{"compound": "alpha-quartz SiO2", "space_group": "P3221", "system": "Ir on Si's site, charge -3, spin 1, about C1 symmetry, nucleus: O with 2 Si at 1.58 to 1.68 Å, 3.23 Å from the atom with the most spin", "method": "HSE06", "remark": "the ground state is unsure", "integrated p spin density inside the atomic PAW sphere [electrons]": 0.008}
{"compound": "HZO", "space_group": "Pc", "system": "Ga_Hf center, polar orthorhombic phase, Hf and Zr in alternate (001) planes, charge -2, spin 1/2, about C1 symmetry, nucleus: O with 2 Zr at 2.11 to 2.17 Å, 1 Hf at 2.18 Å and 1 Ga at 2.28 Å, 2.28 Å from the atom with the most spin", "method": "HSE06", "remark": "this charge is never the stable one", "integrated p spin density inside the atomic PAW sphere [electrons]": 0.027}